DFT results

ordered Hg0.5Cd0.5S in R3m / r²SCAN+rVV10 and r²SCAN / mean electronic permittivity: 7.61
HfSe3 (hafnium triselenide) in P2_1/m / r2SCAN / mean electronic permittivity: 9.30 / mean static permittivity: 12.5 / mean polar phonon: 22 meV / mean phonon: 18 meV
SnO (tin(II) oxide) in Pmn2_1 / r2SCAN / mean electronic permittivity: 6.30 / mean static permittivity: 11.6 / mean polar phonon: 57 meV / mean phonon: 32 meV; vs measured: SnO (tP4, P4/nmm): static permittivity = 9.72
ordered Sr1.25Ca0.75Si in Pm / r2SCAN / mean electronic permittivity: 12.27